DFT results

formula  space group  functional  result
Pb₂SSe₂Sn₂Te  Pmmm, orthorhombic  DFT-HSE06  volume 28.9 Å³/atom
iron nickel germanide FeNi₄Ge₃  P4/mmm, tetragonal  HSEsol  net magnetic moment 0.57 μB/atom